Simulation summary

Al(Me-amd)(CH3)2 adsorbed on Al-terminated RuAl(100), Me-amd: N,N'-dimethylacetamidinate
functional: r2SCAN+rVV10//rev-vdW-DF2
remark: the same calculation in rev-vdW-DF2 missed its lab check
adsorption energy (negative if bound): -1.91 eV
formation energy (against Al(s), CH4(g), NH3(g) and H2(g)): 3.35 eV

GaMe3 adsorbed on bare TiN(111), ending in Ti, coverage 1.08 per nm², reacted: split into GaCH3 (on Ti) and 2 × CH3 (on Ti), 2 Ga-C bonds opened
functional: r2SCAN+rVV10
remark: this method missed its lab check; the slab's magnetism is unchecked; the slab's magnetism is probably much exaggerated; other products may be lower
reactive adsorption energy from the gas (negative if exothermic): -5.14 eV

4H-SiC (P63mc), As on Si's site next to a vacancy of C, 4H polytype, charge -1, on the C site with 4 Si at 1.89 Å and the Si site with 4 C at 1.89 to 1.90 Å, atom: Si with 3 C at 1.93 to 2.08 Å and 2 Si at 2.56 Å, 1.5 Å from the defect
functional: PBEsol ΔSCF on r2SCAN geometries
remark: such values missed their lab check; the frozen core may make Si's shifts 10 to 20% too large
core-level Si 2p binding-energy shift (relative to the same site in the perfect crystal): -0.71 eV
core-level Si 2p binding-energy shift (relative to the mean over Si's sites in the perfect crystal): -0.69 eV

single Cu adatom at a square-microfacet (A-type) step on the Ni(111) surface
functional: RPBE
energy at the step's foot relative to the terrace: -0.617 eV

Ta3N5 (Cmcm), interstitial Mo
functional: r2SCAN with HSE06 band edges
remark: a lower state may be missing; less sure for a partly filled d or f shell
transition level above valence band (+2/0): 1.88 eV
transition level below conduction band (+2/0): 0.39 eV

breaking of the Si-N bond in a cluster model of SiCN, Si(CH3)(NH2)2-NHSiH3, on reaction with HF2⁻ in the aqueous phase, with 3 extra explicit water molecules and 1 M etchant, via an associative route
functional: ωB97M-V/SMD//B3LYP-D4
remark: this method missed its lab check; in ωB97M-V/SMD it lies below a neighboring minimum, so is no barrier from that side
Gibbs energy of the second transition state relative to the separated reactants (2 H transfers, 25 °C): 49.4 kJ/mol
Gibbs energy of the third transition state relative to the separated reactants (H transfer, 25 °C): 47.5 kJ/mol

gas-phase VO(OH)2 fragmenting into V(OH)2 and atomic oxygen
functional: PBE0-D3(BJ)//ωB97X-D3(BJ)
remark: not checked against measurements
bond dissociation energy at 0 K: 5.73 eV

AlMe2(OiPr) adsorbed on bare Ru(0001), coverage 0.99 per nm², reacted: split into AlC4H10O (on Ru) and CH3 (on Ru), 1 Al-C bond opened
functional: rev-vdW-DF2
remark: the same calculation in r2SCAN+rVV10 missed its lab check; counts from the monomer, though the vapour can be largely dimers; other products may be lower
reactive adsorption energy from the gas (negative if exothermic): -2.75 eV